First-principles data

In6AsSb5 (space group #99), Cd on the In site (next to 2 In and 8 Sb), site fraction 1/12 by DFT-r2SCAN (remark: doubtful: the result may have an error that comes from the set-up or the analysis) -> average bond length at the dopant site (10 nearest neighbors) 3.326 Å
C40 CrSi2, Te on the Cr site, doped with 16.7% tellurium by DFT-r2SCAN -> average bond length at the dopant site (10 nearest neighbors) 3.323 Å, volume change per atom 20.18 %
TlSe-type InGaTe2, Mn on the In site, site fraction 1/8 by DFT-r2SCAN (remark: doubtful: the cell's symmetry or starting geometry may have kept it from a lower structure) -> average bond length at the dopant site (10 nearest neighbors) 3.472 Å